| crystal | symmetry | system | method | result |
|---|---|---|---|---|
| HgTe | P3<sub>2</sub>21, no. 154 | - | DFT (PBE) | average nearest-neighbour interatomic distance 2.751 angstrom; length of lattice vector a 4.725 angstrom; unit-cell edge length c 10.39 angstrom; mean bond length between the Te site and its 2 nearest neighbours 2.751 angstrom |
| NbAsP | Cm, no. 8 | -2.25% uniaxial strain along [010], other dimensions held | DFT (PBEsol) | average nearest-neighbour interatomic distance 2.501 angstrom; shortest As–X distance (X in the first shell) 2.398 angstrom; maximum distance from As to its first-shell neighbors 3.324 angstrom |
| Al<sub>2</sub>B<sub>2</sub>N<sub>2</sub>AsP | P-6m2, no. 187 | +2.4% shear strain between [11-20] and [0001] | PBE+D3(BJ) | average nearest-neighbour interatomic distance 1.851 angstrom; shortest As–X distance (X in the first shell) 1.851 angstrom; maximum distance from As to its first-shell neighbors 1.851 angstrom |
| Nb<sub>2</sub>Co<sub>2</sub>CuAg | Pmma, no. 51 | +4.5% shear strain between [100] and [010] | DFT (PBEsol) | average nearest-neighbour interatomic distance 2.476 angstrom; shortest Ag–X distance (X in the first shell) 2.481 angstrom; maximum distance from Ag to its first-shell neighbors 2.536 angstrom |
| Bi<sub>2</sub>Te<sub>3</sub> | - | freestanding sheet | DFT (r2SCAN) | average nearest-neighbour interatomic distance 3.106 angstrom; geometric thickness (center to center of the outermost atoms) 7.539 angstrom; length of lattice vector a 4.405 angstrom; average first-shell bond length around the Te site 3.169 angstrom |
| ordered GaP<sub>0.375</sub>As<sub>0.625</sub> | P2, no. 3 | -2.25% uniaxial strain along [100], other dimensions held | DFT (r2SCAN) | average nearest-neighbour interatomic distance 2.374 angstrom; shortest P–X distance (X in the first shell) 2.345 angstrom; maximum distance from P to its first-shell neighbors 2.371 angstrom |
| SnSi3 | Pmma | on the lattice of GeSi3 | DFT (PBE) | average nearest-neighbour interatomic distance 2.353 angstrom; mean bond length between the Sn site and its 4 nearest neighbours 2.583 angstrom |
| As<sub>2</sub>TaOsO<sub>8</sub> | I-4, no. 82 | on the lattice of Sb2TaOsO8 | DFT (PBE) | average nearest-neighbour interatomic distance 1.968 angstrom; mean bond length between the As site and its 8 nearest neighbours 2.396 angstrom |
| ordered Ga<sub>0.625</sub>Al<sub>0.375</sub>Se | P3m1, no. 156 | +2% biaxial strain in the (0001) plane, other dimensions held | r2SCAN+D3(BJ) | average nearest-neighbour interatomic distance 2.470 angstrom; shortest Al–X distance (X in the first shell) 2.462 angstrom; maximum distance from Al to its first-shell neighbors 2.487 angstrom |
| SnS<sub>2</sub> | - | freestanding sheet | DFT (PBEsol) | average nearest-neighbour interatomic distance 2.606 angstrom; geometric thickness (center to center of the outermost atoms) 3.208 angstrom; length of lattice vector a 3.557 angstrom; mean bond length between the Sn site and its 6 nearest neighbours 2.606 angstrom |
| KNbS<sub>3</sub> | R3m, no. 160 | +1.5% uniaxial strain along [0001], other dimensions held | DFT (PBE) | average nearest-neighbour interatomic distance 2.513 angstrom; shortest S–X distance (X in the first shell) 2.276 angstrom; maximum distance from S to its first-shell neighbors 2.276 angstrom |
| rutile (TiO<sub>2</sub>) | - | +2.25% biaxial strain in the (001) plane, other dimensions held | DFT (PBE) | average nearest-neighbour interatomic distance 1.969 angstrom; shortest O–X distance (X in the first shell) 1.969 angstrom; maximum distance from O to its first-shell neighbors 2.065 angstrom |
| AuF2 | - | sheet | DFT (PBEsol) | average nearest-neighbour interatomic distance 2.093 angstrom; geometric thickness (center to center of the outermost atoms) 1.457 angstrom; length of lattice vector a 4.760 angstrom; unit cell dimension b 6.016 angstrom; mean bond length between the Au site and its 4 nearest neighbours 2.093 angstrom |
| GeGa<sub>2</sub>Te<sub>4</sub> | - | freestanding sheet | DFT (PBEsol) | average nearest-neighbour interatomic distance 2.761 angstrom; geometric thickness (center to center of the outermost atoms) 10.08 angstrom; length of lattice vector a 4.005 angstrom; mean bond length between the Ga site and its 6 nearest neighbours 2.839 angstrom |
| ilmenite TiFeO<sub>3</sub> | R-3, no. 148 | +2.4% biaxial strain in the (0001) plane, other dimensions held | DFT (PBE) | average nearest-neighbour interatomic distance 1.959 angstrom; shortest O–X distance (X in the first shell) 1.921 angstrom; maximum distance from O to its first-shell neighbors 2.197 angstrom |
| AgAl<sub>7</sub> | Pmmm, no. 47 | on the lattice of CuAl7 | DFT (PBEsol) | average nearest-neighbour interatomic distance 2.782 angstrom; mean bond length between the Ag site and its 12 nearest neighbours 2.804 angstrom |
| FeGaO<sub>2</sub>Cl<sub>2</sub> | - | freestanding sheet, on the lattice of FeAlO2Cl2 | DFT (PBEsol) | average nearest-neighbour interatomic distance 2.043 angstrom; geometric thickness (center to center of the outermost atoms) 5.221 angstrom; mean bond length between the Ga site and its 4 nearest neighbours 2.008 angstrom |
| TlP | - | freestanding sheet | DFT (PBEsol) | average nearest-neighbour interatomic distance 2.712 angstrom; geometric thickness (center to center of the outermost atoms) 2.563 angstrom; length of lattice vector a 4.781 angstrom; mean bond length between the Tl site and its 4 nearest neighbours 2.712 angstrom |
| In<sub>2</sub>GaAlO<sub>6</sub> | R3, no. 146 | +3% biaxial strain in the (0001) plane, other dimensions held | DFT (PBEsol) | average nearest-neighbour interatomic distance 2.010 angstrom; shortest Ga–X distance (X in the first shell) 2.003 angstrom; maximum distance from Ga to its first-shell neighbors 2.111 angstrom |
| Sc<sub>2</sub>InN<sub>3</sub> | C2/m, no. 12 | +4.5% shear strain between [001] and [010] | DFT (PBEsol) | average nearest-neighbour interatomic distance 2.227 angstrom; shortest N–X distance (X in the first shell) 2.192 angstrom; maximum distance from N to its first-shell neighbors 2.327 angstrom |
| WSSe | P-3m1, no. 164 | +4.5% shear strain between [1-100] and [11-20] | PBE+D3(BJ) | average nearest-neighbour interatomic distance 2.436 angstrom; shortest W–X distance (X in the first shell) 2.397 angstrom; maximum distance from W to its first-shell neighbors 2.548 angstrom |
| SrZrO<sub>3</sub> | Pm-3m, no. 221 | on the lattice of SrTiO3 | DFT (PBE) | average nearest-neighbour interatomic distance 2.132 angstrom; mean bond length between the Zr site and its 6 nearest neighbours 1.969 angstrom |
| h-BN | P6<sub>3</sub>/mmc, no. 194 | +1.8% shear strain between [1-100] and [11-20] | rev-vdW-DF2 | average nearest-neighbour interatomic distance 1.444 angstrom; shortest B–X distance (X in the first shell) 1.444 angstrom; maximum distance from B to its first-shell neighbors 1.457 angstrom |
| Ge<sub>2</sub>SbScSe<sub>5</sub> | - | freestanding sheet, -2% biaxial strain in its plane | DFT (PBEsol) | average nearest-neighbour interatomic distance 2.707 angstrom; geometric thickness (center to center of the outermost atoms) 13.21 angstrom; shortest Se–X distance (X in the first shell) 2.586 angstrom; maximum distance from Se to its first-shell neighbors 2.963 angstrom |
| VTaSi<sub>2</sub> | Cmmm, no. 65 | on the lattice of HfTaSi2 | DFT (PBE) | average nearest-neighbour interatomic distance 2.624 angstrom; mean bond length between the V site and its 12 nearest neighbours 2.858 angstrom |
| CaIn<sub>2</sub>Al<sub>2</sub> | Imm2, no. 44 | on the lattice of SrIn2Al2 | DFT (PBE) | average nearest-neighbour interatomic distance 2.893 angstrom; mean bond length between the Ca site and its 16 nearest neighbours 3.675 angstrom |
| Zn3O4 | Fd-3m | on the lattice of Mn3O4 | DFT (PBEsol) | average nearest-neighbour interatomic distance 1.959 angstrom; average first-shell bond length around the Zn site 2.003 angstrom |
| ordered Sc<sub>0.8</sub>In<sub>0.2</sub>N | Immm, no. 71 | +1.5% biaxial strain in the (100) plane, other dimensions held | DFT (PBEsol) | average nearest-neighbour interatomic distance 2.242 angstrom; shortest N–X distance (X in the first shell) 2.214 angstrom; maximum distance from N to its first-shell neighbors 2.339 angstrom |
| NaYbS<sub>2</sub> | R-3m, no. 166 | +2% uniaxial strain along [0001], other dimensions held | DFT (r2SCAN) | average nearest-neighbour interatomic distance 2.755 angstrom; shortest Na–X distance (X in the first shell) 2.921 angstrom; maximum distance from Na to its first-shell neighbors 2.921 angstrom |
| ScN | P63mc | on the lattice of GaN | DFT (PBEsol) | average nearest-neighbour interatomic distance 1.940 angstrom; mean bond length between the Sc site and its 4 nearest neighbours 1.948 angstrom |
| Sn<sub>4</sub>S<sub>5</sub>Te<sub>2</sub>Se | - | freestanding sheet, +0.5% biaxial strain in its plane | DFT (PBE) | average nearest-neighbour interatomic distance 2.673 angstrom; geometric thickness (center to center of the outermost atoms) 3.558 angstrom; shortest S–X distance (X in the first shell) 2.591 angstrom; maximum distance from S to its first-shell neighbors 2.658 angstrom |
| Ag<sub>2</sub>In<sub>2</sub>GeS<sub>6</sub> | Cc, no. 9 | +1.12% shear strain between [010] and [001] | DFT (PBEsol) | average nearest-neighbour interatomic distance 2.367 angstrom; shortest Ge–X distance (X in the first shell) 2.203 angstrom; maximum distance from Ge to its first-shell neighbors 2.221 angstrom |